Computed values

When R-3c NdAlO3(0001) on P63mc BeO(0001)A, fit 2 is calculated with r2SCAN+rVV10, the interface separation energy is 2.79 J m-2, the shortest interatomic distance across the interface is 1.51 Å and the interface dipole potential step ΔV is 1.50 eV. We ran r2SCAN+rVV10 on the CaZrO3(001)/NiAl(110) interface (remark: this method failed a lab check: a work of adhesion's change between two substrates) and found that its work of interfacial separation per unit area is 1.40 J m-2, its W_ad (capped at 2γ_metal) is 1.40 J m-2 and its contact angle is 107 deg. We ran r2SCAN+rVV10 on ZnSe(110) on a LiBr(110) substrate, coincidence cell 3 and found that its interface separation energy is 0.668 J m-2, its shortest interatomic distance across the interface is 2.57 Å and its interface dipole potential step ΔV is 0.633 eV. When P4mm PbTiO3(100) on F-43m NbFeSb(110) is calculated with r2SCAN+rVV10, the interface separation energy is 1.80 J m-2, the shortest interatomic distance across the interface is 2.00 Å and the interface dipole potential step ΔV is -0.475 eV. When Li(110) on a Ti3O(0001) substrate, coincidence cell 2 is calculated with r2SCAN+rVV10, the interface separation energy is 2.10 J m-2, the shortest interatomic distance across the interface is 1.94 Å and the contact potential V_c is -1.28 eV. When CoGe2(111) on an Ir(100) substrate, coincidence cell 2 is calculated with r2SCAN+rVV10, the interface separation energy is 4.60 J m-2, the shortest interatomic distance across the interface is 2.40 Å and the contact potential V_c is -1.08 eV. We ran r2SCAN+rVV10 on NbGa3(001) on an Ir2P(100) substrate and found that its interface separation energy is 5.87 J m-2, its shortest interatomic distance across the interface is 2.67 Å and its contact potential V_c is -0.765 eV. When NiAs(10-10) on an YAlO3(110) substrate, coincidence cell 2 is calculated with r2SCAN+rVV10 (remark: this method failed a lab check: work of separation), the interface separation energy is 0.625 J m-2. When MnIr(101) on a MgSe(100) substrate is calculated with r2SCAN+rVV10 (remark: this method failed a lab check: work of separation), the interface separation energy is 1.40 J m-2. We ran r2SCAN+rVV10 on RuS2(100) on a NiO(100) substrate and found that its interface separation energy is 1.02 J m-2, its shortest interatomic distance across the interface is 2.36 Å and its interface dipole potential step ΔV is -0.0502 eV. We ran r2SCAN+rVV10 on Al(100) on a CuAl(001) substrate and found that its interface separation energy is 3.04 J m-2, its shortest interatomic distance across the interface is 2.49 Å and its contact potential V_c is -0.0708 eV. When LaAsTe(100) on a SnO(001) substrate is calculated with r2SCAN+rVV10, the interface separation energy is 0.452 J m-2, the shortest interatomic distance across the interface is 3.47 Å and the interface dipole potential step ΔV is -1.36 eV. When Sn(110) on a MoSi2(001) substrate, coincidence cell 3 is calculated with r2SCAN+rVV10, the interface separation energy is 1.79 J m-2, the shortest interatomic distance across the interface is 2.58 Å and the contact potential V_c is -0.0287 eV. When R32 Ni3Se2(10-11) on F-43m SiC(110) is calculated with r2SCAN+rVV10 (remark: this method failed a lab check: work of separation), the interface separation energy is 1.73 J m-2. When In(101) on a Ti3Ge(101) substrate is calculated with r2SCAN+rVV10, the interface separation energy is 2.45 J m-2, the shortest interatomic distance across the interface is 2.72 Å and the contact potential V_c is -0.0929 eV. When P63/mmc Ta4AlC3(0001) on Fd-3m LaMg2(111) is calculated with r2SCAN+rVV10, the interface separation energy is 2.89 J m-2, the shortest interatomic distance across the interface is 2.98 Å and the contact potential V_c is 1.10 eV.